Task: estimate the r²SCAN+rVV10 result for CrITe (Imma, #74).
Answer: average volume per atom 29.1 Å³/atom

Q: What does r2SCAN give for AgAsPt₅ (P4/mmm, #123)?
A: The average volume per atom is 16.2 Å³/atom.

Task: estimate the r²SCAN+rVV10 result for Au₃Cl₆Sc (R3̄c, #167).
Answer: net magnetization 0.00 Bohr magnetons per atom

Task: estimate the r²SCAN+U+rVV10 result for Br₇MnWZn (C222₁, #20).
Answer: net magnetization 0.00 Bohr magnetons per atom

Q: What does r2SCAN give for PSc₄ (Pbcm, #57)?
A: The crystallographic density D_x is 3.17 g/cc, the formation energy ΔE_cp relative to the most competing phases is 73 meV per atom, the cohesion energy is 4.54 eV per atom and the DOS(E_F) is 0.73 per eV per atom.

Task: estimate the HSE06 result for Al₄Cu₂Te₇ (C2, #5).
Answer: calculated E_gap 2.13 eV

Task: estimate the r2SCAN result for Hf₂Pt₃Sc₃ (P6₃/mcm, #193).
Answer: net magnetization 0.00 Bohr magnetons per atom

Q: What does r2SCAN give for ThOsSi3 (I4mm)?
A: The net magnetization is 0.00 Bohr magnetons per atom.

Q: What does HSEsol give for Ag2ZnI4 (I-42m)?
A: The average volume per atom is 35.6 Å³/atom.

Q: What does r²SCAN+U give for K2MnPdCl6 (I4/m)?
A: The crystallographic density D_x is 2.96 g/cc and the formation energy ΔE_cp relative to the most competing phases is 47 meV per atom.

Task: estimate the r²SCAN+rVV10 result for Br₄Na₂Pd (P2₁/c, #14).
Answer: average volume per atom 27.0 Å³/atom

Q: What does r²SCAN+rVV10 give for GeTe₃Tl (R3̄, #148)?
A: The shear elastic modulus is 9 GPa and the elastic modulus (E) is 24 GPa.

Task: estimate the r2SCAN result for H₅KMn₂ (P6̄2m, #189).
Answer: maximum local magnetic moment 3.43 Bohr magnetons, saturation magnetization 0.00 T and energy of the lowest non-ferromagnetic order relative to the ferromagnetic state -115 meV per magnetic atom

Task: estimate the r²SCAN+rVV10 result for CsCuTe₃U (Cmcm, #63).
Answer: shear elastic modulus 15 GPa and elastic modulus (E) 39 GPa

Task: estimate the a test of r²SCAN+U's magnetic order (no splitting calculated) result for CsF₄V (P4/mmm, #123).
Answer: average altermagnetic splitting ⟨ΔE⟩ from HSE06 0.000 eV

Task: estimate the r²SCAN+rVV10 result for LiNbO3-type MgO₃Ti (R3c, #161).
Answer: net magnetization 0.00 Bohr magnetons per atom

Q: What does r2SCAN give for AlO₄Ru (P2₁/c, #14)?
A: The crystallographic density D_x is 5.43 g/cc, the formation energy ΔE_cp relative to the most competing phases is 7 meV per atom and the cohesion energy is 5.53 eV per atom.

Q: What does r²SCAN+U give for CrSnOsO6 (P42nm)?
A: The average volume per atom is 10.9 Å³/atom.

Q: What does r²SCAN+U give for Be2NiFeO4 (P-3m1) (remark: the magnetic order is undecided)?
A: The net magnetization is 0.75 Bohr magnetons per atom.

Q: What does r2SCAN give for Ca₄O₅V (R3̄m, #166)?
A: The average volume per atom is 12.8 Å³/atom.

Q: What does r²SCAN linear response, Monte Carlo give for CsFeZnP2 (I-4m2)?
A: The linear-response Néel temperature T_N is 677 K.

Q: What does r2SCAN give for AuMg₃ (P3̄c1, #165)?
A: The crystallographic density D_x is 5.63 g/cc, the formation energy ΔE_cp relative to the most competing phases is -37 meV per atom, the cohesion energy is 2.57 eV per atom and the DOS(E_F) is 0.28 per eV per atom.

Q: What does r2SCAN give for CuMgTe₃Y (R3m, #160)?
A: The crystallographic density D_x is 5.15 g/cc, the formation energy ΔE_cp relative to the most competing phases is 38 meV per atom and the cohesion energy is 3.79 eV per atom.

Task: estimate the r2SCAN result for BiMgNa (P4/nmm, #129).
Answer: crystallographic density D_x 4.91 g/cc and cohesion energy 2.22 eV per atom